Task: estimate the HSE06 result for Ag2AlBS4 (space group I-4) (+1.5% biaxial strain in the (001) plane).
Answer: calculated smallest direct gap 3.372 eV

Q: What does PBEsol give for MgAl2HfO6 (space group R3) (on the lattice of MgSc2HfO6)?
A: The mean distance to the nearest neighbour is 1.971 Å and the mean distance from the Al site to its 6 nearest neighbours is 2.066 Å.

Q: What does r²SCAN give for Al4YSr (space group F-43m) (+1% biaxial (110) strain at constant perpendicular cell length)?
A: The lowest optical phonon at the zone centre (negative if imaginary) is 137.1 cm⁻¹.

Task: estimate the WC result for Au4Mg2Se3S5 (space group P1) (remark: doubtful).
Answer: hole mass (harmonic mean over directions) 1.090 m_e

Q: What does SevenNet-0 (machine-learned potential) give for Bi3Al3Cd2ZnSe3 (space group Cm)?
A: The volume is 30.5 Å³ per atom.

Q: What does LDA give for Ga5PAs4 (space group I-4)?
A: The bulk modulus is 77 GPa.

Q: What does PET-MAD-S 1.6 (machine-learned potential) give for Hg4Cd2STe5 (space group P3m1) (uniaxial strain ε = +1% along [1-100])?
A: The volume is 33.9 Å³ per atom.

Q: What does PBEsol give for VAgBeO4 (space group I-4)?
A: The volume is 12.7 Å³ per atom.

Q: What does HSE06+D3(BJ) give for SnHf2SSe5 (space group P3m1)?
A: The calculated smallest direct gap is 1.710 eV.

Task: estimate the MS-B86bl result for CoAl4 (space group I4/mmm).
Answer: density of states within about 0.2 eV of the Fermi level 0.402 states/eV per atom

Task: estimate the PET-MAD-S 1.6 (machine-learned potential) result for HgSrKSb (space group F-43m).
Answer: shear modulus (Hill average) 14.68 GPa, Young's modulus (Hill average) 37.01 GPa, elastic constant C11 45.16 GPa, elastic constant C12 16.05 GPa, elastic constant C44 14.77 GPa and Poisson's ratio (Hill average) 0.261

Q: What does SevenNet-0 (machine-learned potential) give for VTiHf2N (space group P4/mmm)?
A: The shear modulus (Hill average) is 51.02 GPa, the Young's modulus (Hill average) is 137.4 GPa, the elastic constant C11 is 262.9 GPa, the elastic constant C12 is 106.0 GPa, the elastic constant C13 is 107.4 GPa and the elastic constant C33 is 192.0 GPa.